[DFT (PBEsol)] Ga3MgCa2 in No. 166: lowest optical phonon at the zone centre (negative if imaginary) = 86.99 cm⁻¹, resistivity from phonons at 300 K (in the basal plane) = 13.28 μΩ cm, resistivity from phonons at 300 K (along c) = 22.60 μΩ cm, electron-phonon coupling constant λ = 0.489, electrons' mean free path at 300 K = 7.448 nm
[hybrid DFT (HSE06)] AlCu2Ti in No. 225, -1.5% uniaxial deformation along [110]: lowest optical phonon at the zone centre (negative if imaginary) = 145.2 cm⁻¹
[DFT (r2SCAN)] SnCu2Pd2 in No. 107: lowest optical phonon at the zone centre (negative if imaginary) = 82.42 cm⁻¹
[rev-vdW-DF2] TlLiS in No. 129: lowest optical phonon at the zone centre (negative if imaginary) = 30.52 cm⁻¹, mean lattice thermal conductivity at 300 K = 1.123 W/(m K), lattice thermal conductivity across the c axis at 300 K = 1.496 W/(m K), lattice thermal conductivity along the c axis at 300 K = 0.377 W/(m K), mean lattice thermal conductivity at 300 K with a single isotope of each element = 1.159 W/(m K)